Calculated properties

We ran dielectric-dependent range-separated hybrid r2SCAN on substitutional Pt on the Se site in freestanding 2H-WSe2 monolayer and found that its equilibrium charge state at midgap is 0.00 e, its highest accessible stable charge state q is 0.00 e and its lowest stable charge state is -1 e. We ran r2SCAN+rVV10 on Ti adsorbed on free-standing single-layer 2H-WS2 and found that its equilibrium charge state at midgap is 1 e. When H adsorbed on free-standing single-layer 2H-MoS2 is calculated with r2SCAN+rVV10, the equilibrium charge state at midgap is 1 e. When Al on B's site in free-standing monolayer h-BN is calculated with rev-vdW-DF2, the equilibrium charge state at midgap is 0.00 e. When substitutional Au on the Mo site in freestanding 2H-MoTe2 monolayer is calculated with HSE06, the equilibrium charge state at midgap is 0.00 e, the highest accessible stable charge state q is 1 e and the lowest stable charge state is -1 e.